First-principles data

With DFT (r2SCAN), we obtain for Rh2Cd3AuZn6 (I4mm) (remark: doubtful: the cell and its end members may not have kept one structure) a RhAu2Zn3–RhCd2Zn3 mixing energy (P4/mmm endmembers as reference) of -11.67 meV/atom.